Simulation summary

At the r²SCAN level, Y<sub>2</sub>Zn<sub>2</sub>O<sub>5</sub> (space group Pbcn) shows an enthalpy of formation of -2.79 eV per atom.
At the r²SCAN level, Mg<sub>3</sub>CdPb<sub>2</sub> (space group P-4m2) shows an enthalpy of formation of -0.09 eV per atom.
At the r²SCAN level, NdYSc<sub>2</sub>O<sub>6</sub> (space group P4<sub>2</sub>/nmc) shows an enthalpy of formation of -3.77 eV per atom.
According to r²SCAN, Ba8In6O17 (space group C2/m) has an enthalpy of formation of -2.31 eV per atom.